Computed values

formula; space group; functional; mean Bader atomic volume of nickel [Å^3]; mean Bader atomic volume of bismuth [Å^3]
NiBi3; P21/m; r2SCAN+rVV10; 14.6; 30.0